PBEsol ΔSCF on r2SCAN+rVV10 geometries predicts that a Mg atom (bonded to 7 C, and to As of the surface) of intact adsorbed MgCp2 on clean (110)-oriented GaAs surface (adsorption density 0.74 nm⁻²) (remark: its lab check passed, but had no case like this; partly dissociated, with a bond stretched by over 18%; its calibration, in a metal, may not carry over) has a core-level Mg 2p3/2 binding energy (from the vacuum level of the adsorbate-free surface, calibrated to one measured line) of 55.36 eV.

PBEsol ΔSCF on r2SCAN+rVV10 geometries gives a Mg atom (bonded to 7 C, and to Ge of the surface) of intact adsorbed MgCp2 on bare Ge(100) in the p(2×2) buckled-dimer reconstruction (adsorption density 0.78 nm⁻²) (remark: its lab check passed, but had no case like this; partly dissociated, with a bond stretched by over 18%; its calibration, in a metal, may not carry over) a core-level Mg 2p3/2 binding energy (from the vacuum level of the adsorbate-free surface, calibrated to one measured line) of 55.04 eV.

PBEsol ΔSCF on r2SCAN+rVV10 geometries predicts that a Mg atom (in C5H5Mg; bonded to 5 C, and to 3 O of the surface) of the adsorbed product of the step O-H* + MgCp2 → O-Mg(C5H5)* + CpH on hydroxylated wurtzite ZnO(10-10) bearing terminal OH, bridging OH and H2O at 3.0, 3.0 and 3.0 per nm² respectively (adsorption density 0.75 nm⁻²) (remark: its lab check passed, but had no case like this; its calibration, in a metal, may not carry over; the product may have lower forms) has a core-level Mg 2p3/2 binding energy (from the vacuum level of the adsorbate-free surface, calibrated to one measured line) of 54.56 eV.